Calculated properties

Co2Mo2Ni (I4/mmm, #139), (110) plane strained biaxially by +0.75% / PBEsol / net spin moment 0.54 Bohr magnetons per atom
CrMnV2O8 (C2/m), +0.5% biaxial strain in the (001) plane / LDA / net spin moment 0.57 Bohr magnetons per atom
MnNiO6Ti2 (R3, #146) / PBEsol+U / net spin moment 0.30 Bohr magnetons per atom
gamma′-Co3Ti / PBE / net spin moment 0.69 Bohr magnetons per atom